1. AlH(CH$_3$)$_2$ adsorbed on the Al-terminated Al$_3$Ta(110) surface: detailed balance with unit sticking on rev-vdW-DF2 (remark: this method missed its lab check on binding energies) log10(k$_{des}$/s⁻¹) at 200 °C 1.0, log10(k$_{des}$/s⁻¹) at 300 °C 4.0, log10(k$_{des}$/s⁻¹) at 400 °C 6.0